nevskite (bismuth monoselenide) in P-3m1, no. 164, at 300 K by r2SCAN+rVV10 -> median free path (heat carriers) 18 nm, median speed (heat carriers) 1.2 km/s, median lifetime (heat carriers) 15 ps
CoPt3O8 in R-3m, at 600 K by r2SCAN+rVV10 -> median free path (heat carriers) 80 nm, median speed (heat carriers) 3.6 km/s, median lifetime (heat carriers) 18 ps
BaBi<sub>3</sub>Fe<sub>3</sub>TiO<sub>12</sub> in R3, no. 146, at 300 K by r2SCAN+U -> median free path (heat carriers) 29 nm, median speed (heat carriers) 2.5 km/s, median lifetime (heat carriers) 11 ps
ordered TiGe<sub>1.5</sub>Si<sub>0.5</sub> in Pmma, no. 51, at 300 K by r2SCAN -> median free path (heat carriers) 43 nm, median speed (heat carriers) 3.2 km/s, median lifetime (heat carriers) 12 ps
MnZr<sub>2</sub>TaO<sub>8</sub> in C2/m, no. 12, at 300 K by r2SCAN+U -> median free path (heat carriers) 16 nm, median speed (heat carriers) 3.2 km/s, median lifetime (heat carriers) 5.1 ps
AgCu2PS4 in I-42m, at 300 K by r2SCAN -> median free path (heat carriers) 11 nm, median speed (heat carriers) 1.9 km/s, median lifetime (heat carriers) 5.7 ps
MgMn<sub>2</sub>SnO<sub>6</sub> in R3, no. 146, at 300 K by r2SCAN+U -> median free path (heat carriers) 60 nm, median speed (heat carriers) 3.7 km/s, median lifetime (heat carriers) 12 ps
BaMnIrO<sub>6</sub> in P312, no. 149, at 600 K by r2SCAN+U -> median free path (heat carriers) 9.8 nm, median speed (heat carriers) 2.3 km/s, median lifetime (heat carriers) 4.5 ps
scheelite-type yttrium orthovanadate in I4<sub>1</sub>/a, no. 88, at 600 K by r2SCAN -> median free path (heat carriers) 9.6 nm, median speed (heat carriers) 3.4 km/s, median lifetime (heat carriers) 2.5 ps
Na<sub>2</sub>FeF<sub>5</sub> in C2/c, no. 15, at 300 K by r2SCAN+U -> median free path (heat carriers) 6.7 nm, median speed (heat carriers) 2.2 km/s, median lifetime (heat carriers) 2.5 ps
Mn<sub>5</sub>CrO<sub>8</sub> in C2/m, no. 12, at 600 K by r2SCAN+U -> median free path (heat carriers) 26 nm, median speed (heat carriers) 3.4 km/s, median lifetime (heat carriers) 6.7 ps
strontium hafnate (SrHfO<sub>3</sub>) in Pnma, no. 62, at 600 K by r2SCAN -> median free path (heat carriers) 6.3 nm, median speed (heat carriers) 2.7 km/s, median lifetime (heat carriers) 2.4 ps
ordered MgHf<sub>0.5</sub>Zr<sub>0.5</sub>N<sub>2</sub> in P2/m, no. 10, at 300 K by r2SCAN -> median free path (heat carriers) 45 nm, median speed (heat carriers) 4.0 km/s, median lifetime (heat carriers) 10 ps
BaCa<sub>2</sub>As<sub>2</sub> in P-3m1, no. 164, at 600 K by r2SCAN+rVV10 -> median free path (heat carriers) 16 nm, median speed (heat carriers) 2.2 km/s, median lifetime (heat carriers) 6.5 ps
bcc iron, at 600 K by r2SCAN -> median free path (heat carriers) 23 nm, median speed (heat carriers) 3.0 km/s, median lifetime (heat carriers) 5.5 ps
alpha′-alane, at 600 K by r2SCAN -> median free path (heat carriers) 22 nm, median speed (heat carriers) 4.7 km/s, median lifetime (heat carriers) 5.2 ps